Simulation summary

TaNb4C5 in C2/m, -1.5% uniaxial strain along [010]; DFT-PBEsol; volume: 10.9 Å^3/atom